| Crystal | Symmetry | Case | Functional | Reciprocal of the direction-averaged inverse hole effective mass [m0] | Total energy per atom referenced to zero strain [meV/atom] | Mean in-plane normal stress in the tension-positive convention [GPa] |
|---|---|---|---|---|---|---|
| Cd3GeS3Te | Amm2 | (001) biaxial strain, ε = -1.5% | r2SCAN meta-GGA | 0.604 | 1.812 | -0.729 |